First-principles data

TaRuRhIn (space group F-43m)
functional: r2SCAN
spontaneous magnetization: 0.17 T
P(E_F): 49 %

Y3Mg4 (space group I4/mmm)
functional: r2SCAN
spontaneous magnetization: 0.027 T
P(E_F): -1 %

ordered Mn3Ge0.5Si0.5 (space group P4/mmm)
functional: r2SCAN
spontaneous magnetization: 0.029 T
P(E_F): -9 %

K4Ac3PuO8 (space group R-3m)
functional: r2SCAN
spontaneous magnetization: 0.19 T

Mn2Co5SiB2 (space group P4/mbm)
functional: r2SCAN
spontaneous magnetization: 1.14 T
P(E_F): 26 %

VFe4Zn (space group F-43m)
functional: r2SCAN
spontaneous magnetization: 1.07 T
P(E_F): 9 %

Sr2RhPuO6 (space group P21/c)
functional: r2SCAN+U
spontaneous magnetization: 0.26 T

Ni4IrPt3 (space group C2/m)
functional: r2SCAN
spontaneous magnetization: 0.61 T
P(E_F): -51 %

Fe2Ni3Rh4 (space group C2/m)
functional: r2SCAN
spontaneous magnetization: 1.22 T
P(E_F): -26 %

VNi6Pt5 (space group Immm)
functional: r2SCAN
spontaneous magnetization: 0.27 T
P(E_F): -53 %

Ta6NbCo6 (space group R-3m)
functional: r2SCAN
spontaneous magnetization: 0.076 T
P(E_F): -10 %

CoNi5 (space group Cmmm)
functional: r2SCAN
spontaneous magnetization: 1.03 T
P(E_F): -71 %

manganese dioxide (space group R-3m)
functional: r2SCAN+U+rVV10
spontaneous magnetization: 1.01 T

Fe2Pd4Pt3 (space group C2/m)
functional: r2SCAN
spontaneous magnetization: 0.81 T
P(E_F): -65 %

NbV2Pd9 (space group P4/mmm)
functional: r2SCAN
spontaneous magnetization: 0.24 T
P(E_F): 81 %

AgCrZrS4 (space group P2_1/m)
functional: r2SCAN
spontaneous magnetization: 0.24 T
P(E_F): 43 %